First-principles data

According to PBEsol, the band of the antisymmetric Si-O stretch of O bonded to two Si (one mode per cell) at the reacting site before the step O-H* + O-SiH3* → (O)2SiH2* + H2 (earlier: SiH3(NiPr2) binds at O-H and loses NiPr2 as HNiPr2) on amorphous SiO2 slab bearing 4.1 OH per square nanometer of surface (lateral cell size 1.5 nm²) (remark: such values missed their lab check in r2SCAN+rVV10; one small patch, and a learned potential made the glass) has a band position (harmonic approximation) of 1028 cm-1.
According to PBEsol at r2SCAN's lattice, N on O's site next to N on O's site in HfO2 (Pca21) (charge +3, at a 3-fold site of O and a 4-fold site of O, C1 symmetry, local vibrational mode: the only one, mainly a stretch of N-N) (remark: its lab check passed, but had no case like this) has a harmonic wavenumber ν̃ of 1874 cm-1.
At the PBEsol level, the band of the C-H stretch of CH3 bonded to two Mo and Pt (the highest in wavenumber of 3 such; one mode per cell) at the reacting site after the step Pt(MeCp)Me3 → Pt(MeCp)Me2* + Me* on bare Mo(110) (1.1 nm² cell) (remark: such values missed their lab check in r2SCAN+rVV10; other bonds also changed, which the equation doesn't show; the product may have lower forms) shows a band position (harmonic approximation) of 2973 cm-1.
According to rev-vdW-DF2, the band of the C-H stretch of CH bonded to two C and Ru (7 modes per cell) at the reacting site after the step RuCp2 → C10H9Ru* + H* (RuCp2 dissociates at a C-H bond of a ring) on clean Ru(0001) (lateral cell size 1.0 nm²) (remark: such values missed their lab check in r2SCAN+rVV10; the product may have lower forms) has a harmonic band position averaged over modes with intensities as weights of 3140 cm-1.
According to PBEsol, the band of the scissor of BH2 bonded to two Si (one mode per cell) at the reacting site after the step BH3(g) → BH2* + H* (at neighbouring atoms of two dimers in one row (bare Si and bare Si)) on (001) face of silicon (2×1 structure, rest of the surface covered with H) (lateral cell size 2.4 nm²) (remark: the product may have lower forms) has a band position (harmonic approximation) of 1021 cm-1.